compound  system  method  remark  reflected Ar kinetic energy [eV]  Ar energy retention on reflection [%]  kinetic energy of the H ejected from the front [eV]  exit angle of the H ejected from the front (from the normal) [degrees]  polar emission angle of reflected argon, measured from the target normal [°]  angle between the incident and final velocities of the scattered Ar [°]
β-Si$_{3}$N$_{4}$(0001) slab with 6.0 F atoms and 6.0 NH groups per nm²  one impact of a neutral 50 eV Ar atom, incident along the normal, on a line that passes 0.15 Å from H 0.7 Å above the top and 0.52 Å from N 0.2 Å below the top, slab at 0 K  r2SCAN molecular dynamics  not checked against measurements; one trajectory, not a mean  4.13  8.3  5.24  56  9  171